When a substitutional aluminum impurity at the gallium site (Al_Ga) (site 2 of 2) in ordered In0.25Ga0.75As0.5Sb0.5 (C2) (1 out of 12) is calculated with HSE06, the substitution energy is -0.20 eV. When Ge substituting for Nb in InNbO4 (P2/c) (1 in 4) is calculated with OFR2, the net spin moment of the cell is 1 μB and the largest spin moment on one atom is 0.286 μB. When MgZr3Co2 (P4/mmm) is calculated with PBEsol, the density of states within about 0.2 eV of the Fermi level is 1.005 states/eV per atom, the spin polarisation near the Fermi level is 0.99 % and the largest spin moment on one atom is 0.737 μB. When a substitutional thallium impurity at the indium site (Tl_In) (site 1 of 4) in indium gallium aluminum antimonide In4GaAlSb6 (C2) (1 out of 12) is calculated with HSE06 (remark: doubtful: the cells may differ in a second way, such as a distortion that only some of them made, so their differences needn't come from the stated change), the density of states within about 0.4 eV of the Fermi level is 0.349 states/eV per atom. When a substitutional bismuth impurity at the germanium site (Bi_Ge) (next to 4 Si) in ordered Si0.5Ge0.5 (P-4m2) (1 out of 32) is calculated with WC (remark: doubtful: it includes the strain energy of another functional's geometry), the substitution energy is 1.32 eV. When the (101) surface of AuGaSe2 (I-42m) (5.1 Å film) is calculated with PBEsol, the computed smallest direct gap is 1.794 eV. We ran r2SCAN on Mg2Ag4Ga2OF13 (P1) (closely spaced dopants) and found that its net spin moment of the cell is 2 μB and its largest spin moment on one atom is 0.537 μB. When the (110) surface of RuPdAs (F-43m) (12.1 Å film) is calculated with LDA (remark: doubtful: it includes the strain energy of another functional's geometry), the surface energy is 1.78 J/m2. We ran MACE-MPA-0 (machine-learned potential) on a neutral zirconium vacancy defect (Vac_Zr) (12-fold site) in hafnium zirconium oxide Hf3ZrO (P1) (30-atom supercell, referenced to the pure elements) and found that its formation energy is 2.99 eV. We ran rev-vdW-DF2 on a neutral sulfur vacancy defect (Vac_S) (next to 2 Cd and 2 Mg) in MgCd5S2Te4 (Cm) (24-atom simulation cell) and found that its computed widest gap near the Fermi level is 0.752 eV and its computed gap between filled and empty levels is 0.752 eV. When a neutral zinc vacancy defect (Vac_Zn) in Zn3Ga5 intermetallic (R-3m) (32-atom supercell, Ga-rich conditions) is calculated with SG4 (remark: doubtful: it includes the strain energy of another functional's geometry), the formation energy is 0.49 eV. When BaSrSnTiO6 (F-43m) is calculated with TASK (remark: doubtful), the electron effective mass is 3.53 m_e. When a substitutional nickel impurity at the sulfur site (Ni_S) (site 2 of 3) in vanadium sulfide V5S8 (C2/m) (1 out of 16) is calculated with r2SCAN (remark: doubtful), the lattice constant a is 11.52 Å, the lattice constant b is 6.710 Å, the lattice constant c is 8.118 Å, the mean distance from the doped site to its 3 nearest neighbours is 2.403 Å and the change in volume per atom is 1.398 %. When an ordered Sc0.6In0.2Ga0.2N(010) slab (Imm2) (4.5 Å thick film) is calculated with r2SCAN, the electron affinity is 2.57 eV. When a neutral N vacancy (2-fold site) in HPN2 (P212121) (32-atom cell) is calculated with LDA, the computed widest gap near the Fermi level is 1.935 eV and the computed gap between filled and empty levels is 0.373 eV. We ran r²SCAN+rVV10 on a substitutional arsenic impurity at the bismuth site (As_Bi) in trirutile-type MgBi2O6 (25% As doping) and found that its computed widest gap near the Fermi level is 1.118 eV. In experiments on undoped MgBi2O6 (trirutile, P42/mnm), the band gap is 1.61 eV. We ran PBEsol on SrCuBi (R3m) and found that its lowest optical phonon at the zone centre (negative if imaginary) is 45.30 cm⁻¹. We ran PBEsol on a (100) slab of Fe2RhAu intermetallic (I4/mmm) (5.7 Å thick film) and found that its work function is 4.88 eV. When a neutral Al-on-Mg antisite in MgAu2ZnAl (P3m1) (30-atom cell) is calculated with r²SCAN-L, the density of states within about 0.4 eV of the Fermi level is 0.253 states/eV per atom. We ran PBEsol on a neutral H interstitial in Pd12Au3Sb (P4/mmm) (32-atom cell, from the pure elements) and found that its formation energy is -0.37 eV. We ran SevenNet-0 (machine-learned potential) on a neutral Au interstitial in RbAuS2O8 (P-1) (36-atom cell, from the pure elements) and found that its formation energy is 0.60 eV. When a neutral Ra interstitial in RaMnTeO6 (P312) (27-atom cell, from the pure elements) is calculated with PBEsol, the formation energy is -0.13 eV. We ran TASK on a substitutional vanadium impurity at the gallium site in zinc-blende GaN (F-43m) (1 out of 16) and found that its net spin moment of the cell is 2 μB and its largest spin moment on one atom is 1.966 μB. When the barium strontium oxide BaSr2O3 (Immm) is calculated with mTASK, the computed widest gap near the Fermi level is 4.413 eV and the computed gap between filled and empty levels is 4.413 eV.